Calculated properties

| compound | symmetry | case | functional | result | measured |
|---|---|---|---|---|---|
| BaAgSnTe3 | P21/m, No. 11 | 119Sn Mössbauer spectrum | r²SCAN+rVV10 | isomer shift against CaSnO3 or SnO2 (Sn) 2.88 mm/s; quadrupole splitting (Sn) 0.51 mm/s; field gradient Vzz (Sn) -6.17 ×10²¹ V/m²; field gradient's asymmetry (Sn) 0.16 | - |
| Pd2InSi | Pmmn, No. 59 | - | DFT-r2SCAN | width of hyperbolic range 0.00 eV; mean interband ε2 from 800 to 2500 nm 29 | - |
| CsSmGeSe4 | P212121 | - | r²SCAN+rVV10 | distance to the next valence band 0.00 eV | - |
| Sc2O2Se | P63/mmc, No. 194 | - | DFT-r2SCAN | elastic constant (C11) 221 GPa; elastic constant (C12) 99.4 GPa; elastic constant (C13) 89.4 GPa; elastic constant (C33) 249 GPa; elastic constant (C44) 82.1 GPa | - |
| Cr2TiO4 | I41/amd, No. 141 | - | r²SCAN+U | mean electron mass 1.90 electron masses | - |
| LiBaPuO5 | C2/c | - | r²SCAN+U | field gradient Vzz (Li) 0.074 ×10²¹ V/m²; field gradient's asymmetry (Li) 0.77; quadrupole coupling size (Li) 0.071 MHz; highest NQR line (Li) 0.039 MHz; field gradient Vzz (Ba) 20.6 ×10²¹ V/m²; field gradient's asymmetry (Ba) 0.18 | - |
| Cd(BF4)2 | C2/c, No. 15 | - | r²SCAN shifted to the HSE06 gap | refractive index at 589 nm (along b) 1.38; refractive index at 589 nm (at 36° from c) 1.38; refractive index at 589 nm (at 23° from a) 1.39 | - |
| La3UZr2N6 | C2/m | - | DFT-r2SCAN | sizes of spin moments (with spin-orbit coupling, U) 0.58 μB | - |
| Fr2RbZrOF5 | I4mm, No. 107 | - | DFT-r2SCAN | nearest neighbours (Zr–O) 1.86 Å; nearest neighbours (Zr–F) 2.07 Å; nearest neighbours (Rb–F) 2.71 Å; nearest neighbours (Fr–F) 3.31 Å | - |
| BaAuGa2Sn | Imm2, No. 44 | - | DFT-r2SCAN | electrons per atom (filled shells, Ba 5p) 5.9; band centre from the Fermi level (filled shells, Ba 5p) -13.63 eV; electrons per atom (filled shells, Au 5d) 9.6; band centre from the Fermi level (filled shells, Au 5d) -5.00 eV; electrons per atom (filled shells, Ga 4s) 1.4; band centre from the Fermi level (filled shells, Ga 4s) -5.86 eV | - |
| CaO2 | C2/c, No. 15 | - | r²SCAN shifted to the HSE06 gap | refractive index at 589 nm (perpendicular to the bc plane) 1.66; refractive index at 589 nm (along b) 1.74; refractive index at 589 nm (along c) 1.88 | CaO2 (tetragonal, I4/mmm): refractive index 1.895 (at 589 nm) |
| TlIn2PaBr8 | P2/m | - | r²SCAN+rVV10 | distance to the next valence band 0.52 eV | - |
| Ca4Ag5Zn2 | P2/m | - | DFT-r2SCAN | colour CIELAB (L*) 88; colour CIELAB (a*) -3; colour CIELAB (b*) 5; colour CIELAB (C*) 5 | - |
| CaRu(PO4)2 | C2/m, No. 12 | - | DFT-r2SCAN | mean Bader basin volume (Ca) 12.5 Å³; mean Bader basin volume (Ru) 10.6 Å³; mean Bader basin volume (P) 2.9 Å³; mean Bader basin volume (O) 14.6 Å³ | - |
| GeNb2O6 | R3, No. 146 | - | DFT-r2SCAN | nearest neighbours (Nb–O) 1.80 Å; nearest neighbours (Ge–O) 2.00 Å | - |
| Ag2GaCrF8 | Cmmm, No. 65 | - | r²SCAN+U | Curie Weiss temperature -0.15 K | - |